DFT results

Crystal & Space group & System & Functional & Remark & ¹⁷O principal hyperfine coupling constant (smallest in magnitude) [MHz] & Intermediate-magnitude principal value of the ¹⁷O hyperfine tensor [MHz] & ¹⁷O HFC principal value Aii (greatest in magnitude) [MHz] & Core spin-polarisation contribution to A_iso(¹⁷O) [MHz] \\
\hline
corundum (Al2O3) & - & Os_Al, charge +3, spin 1, about C1 symmetry, nucleus: O with 1 Os at 1.90 Å and 3 Al at 1.91 to 2.10 Å, 1.9 Å from the atom with the most spin & HSE06 & - & 9.41 & -10.4 & -20.6 & 12.5 \\
monoclinic HfO2 & P21/c & Ca on Hf's site next to Zr on Hf's site, charge -1, spin 1/2, about C1 symmetry, nucleus: O with 1 O at 2.13 Å and 4 Hf at 2.21 to 2.34 Å, 2.13 Å from the atom with the most spin & HSE06 & this charge is never the stable one & -13.3 & -14.0 & -185 & 48.8 \\